Crystal  Space group  System  Theory  Result
Al$_4$GeO$_8$  C2/m  Ag in an interstitial position  the study of a defect (r²SCAN, against HSE06's band edges)  defect formation energy at mid-gap under the most favorable growth conditions 2.06 eV; formation energy of the interstitial with the Fermi level at midgap, referenced to the pure element 2.06 eV
KYS$_2$  R$\bar{3}$m  substitutional P on the S site  the study of a defect (r²SCAN+rVV10, against HSE06's band edges)  defect formation energy at mid-gap under the most favorable growth conditions 1.33 eV; peak position of the acceptor luminescence band 1.35 eV; classical capture barrier 0.76 eV
MgHg$_2$Te$_3$  Cc  F in an interstitial position  the study of a defect (r²SCAN+rVV10, against HSE06's band edges)  defect formation energy at mid-gap under the most favorable growth conditions 1.22 eV; formation energy of the interstitial with the Fermi level at midgap, referenced to the pure element -3.60 eV
ordered GaSb$_{0.25}$As$_{0.75}$  P$\bar{4}$3m  C in an interstitial position  the study of a defect (r²SCAN+rVV10, against HSE06's band edges)  defect formation energy at mid-gap under the most favorable growth conditions 4.11 eV; formation energy of the interstitial with the Fermi level at midgap, referenced to the pure element 4.11 eV
monoclinic Y$_2$MoO$_6$  -  N in an interstitial position  the study of a defect (r²SCAN, against HSE06's band edges)  defect formation energy at mid-gap under the most favorable growth conditions 4.65 eV; formation energy of the interstitial with the Fermi level at midgap, referenced to the pure element 3.62 eV
ordered In$_{0.75}$Ga$_{1.25}$O$_3$  Ia$\bar{3}$d  Ag in an interstitial position  the study of a defect (r²SCAN, against HSE06's band edges)  defect formation energy at mid-gap under the most favorable growth conditions 3.22 eV; formation energy of the interstitial with the Fermi level at midgap, referenced to the pure element 3.22 eV
PbSb2O6-type CaSb2O6  P-31m  interstitial Ag  the study of a defect (r²SCAN, against HSE06's band edges, with one trapped carrier's self-interaction removed)  defect formation energy at mid-gap under the most favorable growth conditions 1.80 eV; Ag_i formation energy (E$_F$ at midgap, elemental Ag reference) 1.80 eV
ordered Cd$_{0.75}$Zn$_{0.25}$Te  I$\bar{4}$2m  Li in an interstitial position  the study of a defect (r²SCAN, against HSE06's band edges)  defect formation energy at mid-gap under the most favorable growth conditions 0.13 eV; formation energy of the interstitial with the Fermi level at midgap, referenced to the pure element -1.10 eV